Simulation summary

TlOCl, I substituting for Cl in a sheet, 1 in 8 by r2SCAN+rVV10 (remark: doubtful) => electron affinity χ 6.01 eV